| crystal | space group | expt. | functional | remark | formation energy from the elements [eV/atom] |
|---|---|---|---|---|---|
| TaSbO<sub>5</sub> | Cmcm | - | vdW-DF-cx | doubtful: it includes the strain energy of another functional's geometry | -1.74 |
| silica (SiO<sub>2</sub>) | I4<sub>1</sub>/amd | SiO2 (low quartz (α-quartz), P3121): formation enthalpy = -910.9 kJ/mol (298 K) | PBE | doubtful: it includes the strain energy of another functional's geometry | -2.47 |
| DyMn<sub>12</sub>B<sub>6</sub> | R-3m | - | PBE | - | -0.27 |
| BaSnP<sub>2</sub>O<sub>8</sub> | P-3m1 | - | PBE | doubtful: it includes the strain energy of another functional's geometry | -2.30 |
| TaAu<sub>7</sub> | Im-3m | - | PBE | - | 0.22 |
| AuScSe<sub>2</sub> | P3m1 | - | SevenNet-0 (machine-learned potential) | doubtful: it relaxed to a cell whose proportions differ from the given one's by over 8% | -1.03 |
| CaC2 | R-3m | CaC2 (α): formation enthalpy = -62.76 kJ/mol (298 K) | r²SCAN | - | -0.16 |
| PbGe<sub>5</sub>Si<sub>10</sub> | P1 | - | PBEsol | - | 0.09 |
| hexagonal YPdAl | P-62m | - | r2SCAN+rVV10 | doubtful: it includes the strain energy of another functional's geometry | -0.91 |
| WTi<sub>2</sub>VO<sub>8</sub> | Pm | - | PBEsol | - | -2.66 |
| La<sub>2</sub>YLuO<sub>6</sub> | P3m1 | - | MACE-MPA-0 (machine-learned potential) | - | -3.60 |
| SnZnTe<sub>2</sub> | R-3m | - | LDA | - | -0.19 |